Computed values

r2SCAN+rVV10 predicts that Zr3Si (100) on top of Au (100) has a work of separation W_sep of 3.65 J/m2, a shortest nearest-neighbour distance across the interface of 2.45 Å and a contact potential difference Φ(Zr3Si) − Φ(Au) of -1.43 eV. r2SCAN+rVV10 predicts that Ia-3 Lu2O3(110) on F-43m ZnTe(110) has a work of separation W_sep of 0.559 J/m2, a shortest nearest-neighbour distance across the interface of 1.96 Å and an interfacial dipole of -1.52 eV. r2SCAN+rVV10 gives AgAlTe2 (110) on top of ZrSiO4 (110) a work of separation W_sep of 0.569 J/m2, a shortest nearest-neighbour distance across the interface of 1.81 Å and an interfacial dipole of 0.325 eV. r2SCAN+rVV10 gives LaOCl (001) on top of cubic ZnS (110) a work of separation W_sep of 0.185 J/m2, a shortest nearest-neighbour distance across the interface of 3.02 Å and an interfacial dipole of -0.0783 eV. r2SCAN+rVV10 gives SrPd5 (10-10) on top of tetragonal BaTiO3 (110) (remark: this method failed a lab check: work of separation) a work of separation W_sep of 1.16 J/m2. r2SCAN+rVV10 gives Ni3Sn4 (20-1) on top of Pt2Ge3 (100) a work of separation W_sep of 2.20 J/m2, a shortest nearest-neighbour distance across the interface of 2.39 Å and a contact potential difference Φ(Ni3Sn4) − Φ(Pt2Ge3) of -0.154 eV. r2SCAN+rVV10 predicts that Cr (110) on LaAlO3 (10−14) (rhombohedral perovskite structure) (remark: this method failed a lab check: a work of adhesion's change between two substrates) has a work of separation W_sep of 1.90 J/m2, an adhesion work (no more than twice the surface energy of the metal) of 1.90 J/m2 and a contact angle (CA) of 113 degrees. r2SCAN+rVV10 predicts that Zr2Se (010) on top of Ho (10-11) has a work of separation W_sep of 2.69 J/m2, a shortest nearest-neighbour distance across the interface of 2.78 Å and a contact potential difference Φ(Zr2Se) − Φ(Ho) of 0.456 eV. r2SCAN+rVV10 gives Pm-3m RuAl(110) on I41/amd TiO2(101) (remark: this method failed a lab check: work of separation) a work of separation W_sep of 1.39 J/m2. r2SCAN+rVV10 gives HfPdSn (110) on top of SrNb2O6 (010) a work of separation W_sep of 1.55 J/m2, a shortest nearest-neighbour distance across the interface of 1.94 Å and an interfacial dipole of 0.873 eV. r2SCAN+rVV10 gives Rh2P (110) on top of RbCaF3 (110) (remark: this method failed a lab check: work of separation) a work of separation W_sep of 0.545 J/m2. r2SCAN+rVV10 gives Pm-3m CsAu(110) on Pm-3m RbAu(110) a work of separation W_sep of 0.611 J/m2, a shortest nearest-neighbour distance across the interface of 3.51 Å and an interfacial dipole of -0.125 eV. r2SCAN+rVV10 gives InGaP2 (112) [zincblende (110)] on top of PbBr2 (100) a work of separation W_sep of 0.504 J/m2, a shortest nearest-neighbour distance across the interface of 2.64 Å and an interfacial dipole of -0.233 eV. r2SCAN+rVV10 predicts that Rh (111) on top of trigonal La2O3 (0001) (remark: this method failed a lab check: work of separation) has a work of separation W_sep of 1.34 J/m2. r2SCAN+rVV10 predicts that F-43m NiMnSb(100) on P-6m2 WC(10-10) has a work of separation W_sep of 3.94 J/m2, a shortest nearest-neighbour distance across the interface of 1.98 Å and a contact potential difference Φ(NiMnSb) − Φ(WC) of -1.67 eV. r2SCAN+rVV10 gives Pt (110) on top of Nb4O5 (100) a work of separation W_sep of 5.22 J/m2, a shortest nearest-neighbour distance across the interface of 2.53 Å and a contact potential difference Φ(Pt) − Φ(Nb4O5) of 1.25 eV. r2SCAN+rVV10 predicts that HoNiSb (110) on top of CuInSe2 (101) has a work of separation W_sep of 1.43 J/m2, a shortest nearest-neighbour distance across the interface of 2.36 Å and an interfacial dipole of -1.04 eV. r2SCAN+rVV10 predicts that Nb5Te4 (110) on top of TiSi2 (111) [Fddd] has a work of separation W_sep of 0.856 J/m2, a shortest nearest-neighbour distance across the interface of 2.52 Å and a contact potential difference Φ(Nb5Te4) − Φ(TiSi2) of -0.567 eV. r2SCAN+rVV10 predicts that Fm-3m LaSe(100) on P21/c La2SiO5(010) (remark: this method failed a lab check: work of separation) has a work of separation W_sep of 0.929 J/m2. r2SCAN+rVV10 gives LaAsTe (001) on top of Si (100), fit 3 a work of separation W_sep of 1.37 J/m2, a shortest nearest-neighbour distance across the interface of 2.52 Å and an interfacial dipole of -0.772 eV. r2SCAN+rVV10 gives Ac2O3 (01-11) on top of As2Te3 (001) a work of separation W_sep of 0.453 J/m2, a shortest nearest-neighbour distance across the interface of 2.86 Å and an interfacial dipole of -0.550 eV. r2SCAN+rVV10 predicts that V2B3 (010) on top of Ni (111) has a work of separation W_sep of 4.81 J/m2, a shortest nearest-neighbour distance across the interface of 2.32 Å and a contact potential difference Φ(V2B3) − Φ(Ni) of -0.725 eV. r2SCAN+rVV10 gives TiTe2 (0001) on top of Mg2Ge (111) (remark: this method failed a lab check: work of separation) a work of separation W_sep of 0.661 J/m2. r2SCAN+rVV10 predicts that NbRu (101) on top of SrMg2As2 (0001), fit 2 (remark: this method failed a lab check: work of separation) has a work of separation W_sep of 1.77 J/m2.